PtSi, slab model of the (010) surface, roughly 7 angstroms thick by r2SCAN → electronic DOS in a window of about ±0.2 eV centered on the Fermi energy 0.354 states/eV per atom
Ge$_4$Si$_2$Ta$_3$(001) (No. 5), d$_{slab}$ = 6.7 Å by LDA → electronic DOS in a window of about ±0.2 eV centered on the Fermi energy 0.881 states/eV per atom
AgAl$_5$(100) (No. 12), d$_{slab}$ = 7.1 Å by PBE (remark: doubtful) → electronic DOS in a window of about ±0.2 eV centered on the Fermi energy 0.499 states/eV per atom
Cu$_3$Li(100) (No. 139), d$_{slab}$ = 9.1 Å by WC (remark: doubtful) → electronic DOS in a window of about ±0.2 eV centered on the Fermi energy 0.276 states/eV per atom
fluorite-type Al$_2$Cu by WC → electronic DOS in a window of about ±0.2 eV centered on the Fermi energy 0.282 states/eV per atom, ⟨v$_F$⟩ 11.36 10⁵ m/s
B2 CaCd (Pm-3m), (110) surface, 16.0 Å film by RPBE (remark: doubtful) → electronic DOS in a window of about ±0.2 eV centered on the Fermi energy 0.655 states/eV per atom
C$_2$Hf$_3$N(100) (No. 12), d$_{slab}$ = 6.8 Å by r²SCAN+rVV10 → electronic DOS in a window of about ±0.2 eV centered on the Fermi energy 0.181 states/eV per atom
Li$_2$Mg (No. 63) by PBEsol → electronic DOS in a window of about ±0.2 eV centered on the Fermi energy 0.489 states/eV per atom